Computed values

PBEsol predicts that monoclinic KAgZn3S4 (Cm) has a CBM effective mass of 0.20 m0.

LDA gives tetragonal Y2IrSi2 (P4/mbm) a volume per atom of 18 Å³/atom.

rVV10 predicts that trigonal Sn3Se4Te2 (P3m1) (at a pressure of 2 GPa) (remark: doubtful: it relaxed to a cell whose proportions differ from the given one's by over 8%) has a volume per atom of 27 Å³/atom.

PBEsol+D3 predicts that cubic Rb2HgZnF6 (Fm-3m) has a heat of formation of -2.3 eV per atom.

Stillinger-Weber (force field) predicts that Hg5Se2Te3 (R3m) has a volume per atom of 31 Å³/atom.

HLE17 predicts that tetragonal Rb2Na2STe (P4mm) has a CBM effective mass of 0.33 m0.

r2SCAN gives rhombohedral SrNiF6 (R-3) a frequency of the lowest Γ-point optical mode (negative values denote imaginary frequencies) of 101.7 cm⁻¹, an average high-frequency dielectric constant of 2.691 and an isotropically averaged refractive index n(λ → ∞) of 1.641.

HSE06 gives hexagonal LiVO2 (P63/mmc) (same cell size and shape as LiNbO2) a computed electronic band gap of 0.7 eV.

HSE06 predicts that orthorhombic Ta5Pt (Cmmm) has a DOS within ~0.2 eV of EF of 0.641 states/eV per atom.

PBEsol gives orthorhombic ordered ScSb0.2P0.8 (Immm) a K0 of 95 GPa.

r2SCAN predicts that CuAu-ordered GaAs0.5P0.5 (P-4m2) has a Γ-point frequency of the computational cell's topmost phonon branch of 350.1 cm⁻¹ and a mixing energy relative to GaP and GaAs in the F-43m structure of 8.070 meV/atom.

evGW0@r2SCAN predicts that PtS2 (R-3m) (-1.2% biaxial strain in the (0001) plane) has a computed Eg^dir of 1.701 eV.

PBEsol gives tetragonal Li3AgI4 (I-42m) an εs of 5.

r2SCAN gives tetragonal BaSrGa2Si2 (P4mm) a heat of formation of -0.3 eV per atom.

BLYP gives tetragonal Li2MgZnBi2 (P-4m2) (remark: without LO-TO splitting) a highest Γ-point phonon frequency of 288 cm⁻¹.

HSE06 predicts that Sc3Sb (Pm-3n) (remark: without LO-TO splitting) has a highest Γ-point phonon frequency of 336 cm⁻¹.